First-principles data

[PBEsol] intermetallic Nb₂CuZn₃ in P6₃/mmc, neutral point defect V_Nb, 36-atom cell, from the pure elements: formation energy = 2.4 eV
[HSE06] vanadium carbide V₄C₃ in R-3m, (10-11)-oriented surface, 10.0 Å film: calculated band gap = 0.0 eV
[MS-B86bl] titanium nickel silicide TiNi₅Si in P4/mmm, point defect Ag_Ni (12-fold site), 1 in 20 (remark: doubtful: it includes the strain energy of another functional's geometry): substitution energy = 1.7 eV
[r²SCAN] indium gallium phosphide InGa₆P₇ in Imm2, neutral point defect Pᵢ, 28-atom cell, from the pure elements: formation energy = 3.6 eV
[PBEsol] gold indium antimonide Au₃In₄Sb₂ in Immm (remark: without LO-TO splitting): highest zone-center phonon = 141 cm⁻¹
[r²SCAN+SOC] Ba2Pt6BSb in R-3m, neutral Ba interstitial, 30-atom cell: density of states within about 0.4 eV of the Fermi level = 0.371 states/eV per atom
[PBEsol] Li₂B₂S₅ in Cmcm, point defect Ge_B, 1 in 8: net spin moment of the cell = 1 μB, largest spin moment on one atom = 0.175 μB
[optB88-vdW+U+SOC] potassium rubidium manganese fluoride KRbMnF₅ in Pmmm (remark: doubtful: it includes the strain energy of another functional's geometry): energy of mixing from Rb2MnF5 and K2MnF5 in the P4/mmm structure = -0.202 meV/atom
[PET-MAD-S 1.6 (machine-learned potential)] ScIn3Ga2Al4N10 in C2: shear modulus (Hill average) = 86.92 GPa, Young's modulus (Hill average) = 223.9 GPa, highest zone-centre vibration of the computed cell = 766.8 cm⁻¹, energy of mixing from In2GaAl2N5 and Sc2GaAl2N5 in the I-4m2 structure = 4.941 meV/atom, Poisson's ratio (Hill average) = 0.288, longitudinal speed of sound in a polycrystal = 7.499 km/s
[r²SCAN] intermetallic Sc₃Zn₂Ga in P-3m1, neutral point defect V_Zn, 36-atom cell, from the pure elements: formation energy = 1.6 eV
[r²SCAN+rVV10] 6H-BaFeO₃, point defect La_Ba (site 2 of 2), 1 in 6 (remark: doubtful: it includes the strain energy of another functional's geometry): substitution energy = -2.0 eV
[PET-OMat-S (machine-learned potential)] MgCdSSe in P3m1, neutral point defect Hᵢ, 48-atom cell, from the pure elements: formation energy = 1.2 eV